Calculations on rhombohedral V3Mo3Au2 (#155) (on the lattice of V3Mo3Ni2) with HSE06 yield a density of electronic states g(E) within roughly 0.2 eV on either side of the Fermi level of 0.754 states/eV per atom.
With r2SCAN+SOC, we obtain for Hf4PtPd (P4/mmm) (-2.4% uniaxial strain along [001]) a density of electronic states g(E) within roughly 0.2 eV on either side of the Fermi level of 0.506 states/eV per atom, an E_strained − E_unstrained of 3.658 meV atom⁻¹ and a uniaxial tensile stress (negative in compression) of -2.417 GPa.
Calculations on orthorhombic SrAlSi (#63) with revTPSS yield a density of electronic states g(E) within roughly 0.2 eV on either side of the Fermi level of 0.500 states/eV per atom.
Calculations on monoclinic CuAgHgSnSe2Te2 (#5) (-0.8% biaxial strain in the (010) plane) with r2SCAN+D3(BJ)+SOC yield a density of electronic states g(E) within roughly 0.2 eV on either side of the Fermi level of 0.065 states/eV per atom.
Calculations on tetragonal NbTiC2 (#123) (on the lattice of ZrTiC2) with WC yield a density of electronic states g(E) within roughly 0.2 eV on either side of the Fermi level of 0.359 states/eV per atom and an average electron speed at the Fermi level of 5.807 10⁵ m/s.
With r2SCAN, we obtain for orthorhombic Hf3MoC4 (#65) a density of electronic states g(E) within roughly 0.2 eV on either side of the Fermi level of 0.363 states/eV per atom.
With MS1, we obtain for sudovikovite (platinum diselenide) a density of electronic states g(E) within roughly 0.2 eV on either side of the Fermi level of 0.123 states/eV per atom.
Calculations on tetragonal BaCu2Bi2 (#129) with HSE06 (remark: doubtful) yield a density of electronic states g(E) within roughly 0.2 eV on either side of the Fermi level of 0.297 states/eV per atom.
With HISS, we obtain for cubic TaNi2Al (#225) (on the lattice of HfNi2Al) a density of electronic states g(E) within roughly 0.2 eV on either side of the Fermi level of 0.343 states/eV per atom, a spin polarization around the Fermi energy of -8.84 % and a maximum local spin moment of 0.036 μB.
Calculations on tetragonal YCoIn5 (#123) with r2SCAN+rVV10 yield a density of electronic states g(E) within roughly 0.2 eV on either side of the Fermi level of 0.322 states/eV per atom.
Calculations on orthorhombic Ba2Cu3S5 (#65) (+3% biaxial strain in the (001) plane) with PBEsol yield a density of electronic states g(E) within roughly 0.2 eV on either side of the Fermi level of 0.416 states/eV per atom, an E_strained − E_unstrained of 21.48 meV atom⁻¹ and an average in-plane normal stress (+ tensile, − compressive) of 4.691 GPa.
With r2SCAN+SOC, we obtain for rhombohedral BaRh2Sn (#166) a density of electronic states g(E) within roughly 0.2 eV on either side of the Fermi level of 0.687 states/eV per atom and an average electron speed at the Fermi level of 4.392 10⁵ m/s.